## monoclinic Sc5PS5 [C2/m, no. 12]
DFT (r2SCAN) results
ε′(633 nm): 3.8
imaginary dielectric function ε2(633 nm): 1.4

## tetragonal SrIr2Al2 [I4/mmm, no. 139]
DFT (r2SCAN) results
ε′(633 nm): 4.2
imaginary dielectric function ε2(633 nm): 27

## tetragonal MnRh2Ir [P4/mmm, no. 123]
DFT (r2SCAN) results
ε′(633 nm): -19
imaginary dielectric function ε2(633 nm): 34

## cubic Ca3PdN [Pm-3m, no. 221]
DFT (r2SCAN) results
ε′(633 nm): 9.7
imaginary dielectric function ε2(633 nm): 10

## cubic MoZn7 [Fm-3m, no. 225]
DFT (r2SCAN) results
ε′(633 nm): 11
imaginary dielectric function ε2(633 nm): 16

## monoclinic NbCrSi4 [C2/m, no. 12]
DFT (r2SCAN) results
ε′(633 nm): 21
imaginary dielectric function ε2(633 nm): 16

## tetragonal ZrPt7 [I4/mmm, no. 139]
DFT (r2SCAN) results
ε′(633 nm): -12
imaginary dielectric function ε2(633 nm): 30

## ScMgZr [P4/nmm]
DFT (r2SCAN) results
ε′(633 nm): -8.3
imaginary dielectric function ε2(633 nm): 19

## monoclinic SrGa2Al3 [C2/m, no. 12]
DFT (r2SCAN) results
ε′(633 nm): -5.4
imaginary dielectric function ε2(633 nm): 31

## tetragonal Y2Ir4CuGe3 [P-4m2, no. 115]
DFT (r2SCAN) results
ε′(633 nm): -3.2
imaginary dielectric function ε2(633 nm): 24

## monoclinic Cu4Ag2Au5 [C2/m, no. 12]
DFT (r2SCAN) results
ε′(633 nm): -10
imaginary dielectric function ε2(633 nm): 5.8

## tetragonal TiCuGaGe [P4/nmm, no. 129]
DFT (r2SCAN) results
ε′(633 nm): 5.4
imaginary dielectric function ε2(633 nm): 19

## tetragonal Sc4Pt5In [P4/mmm, no. 123]
DFT (r2SCAN) results
ε′(633 nm): -6.7
imaginary dielectric function ε2(633 nm): 10

## tetragonal Ca2AgGa6Sn [P-4m2, no. 115]
DFT (r2SCAN) results
ε′(633 nm): 0.71
imaginary dielectric function ε2(633 nm): 26

## AcTcPO [P4/nmm]
DFT (r2SCAN) results
ε′(633 nm): 2.3
imaginary dielectric function ε2(633 nm): 6.3

## orthorhombic Nb2Rh3Pd3 [Pmmm, no. 47]
DFT (r2SCAN) results
ε′(633 nm): 7.8
imaginary dielectric function ε2(633 nm): 44

## orthorhombic Ba3Pt2Au3 [Cmcm, no. 63]
DFT (r2SCAN) results
ε′(633 nm): 3.5
imaginary dielectric function ε2(633 nm): 11

## tetragonal ordered Hf0.5Zr4.5Al [P4/mmm, no. 123]
DFT (r2SCAN) results
ε′(633 nm): -4.7
imaginary dielectric function ε2(633 nm): 23

## Y2Pd4AlSi3 [P-4m2]
DFT (r2SCAN) results
ε′(633 nm): -4.1
imaginary dielectric function ε2(633 nm): 9.5

## trigonal Y2PdPt3In2 [P3m1, no. 156]
DFT (r2SCAN) results
ε′(633 nm): -4.1
imaginary dielectric function ε2(633 nm): 11

## orthorhombic Sr6MgZn5 [Cmmm, no. 65]
DFT (r2SCAN) results
ε′(633 nm): -6.2
imaginary dielectric function ε2(633 nm): 12

## tetragonal Sr4Sb2N [I4/mmm, no. 139]
r2SCAN+rVV10 results
ε′(633 nm): 5.4
imaginary dielectric function ε2(633 nm): 0.64

## tetragonal LaAgZnGa2 [I-4m2, no. 119]
DFT (r2SCAN) results
ε′(633 nm): 1.4
imaginary dielectric function ε2(633 nm): 17

## Pd5AuP [P4/mmm]
DFT (r2SCAN) results
ε′(633 nm): -4.1
imaginary dielectric function ε2(633 nm): 17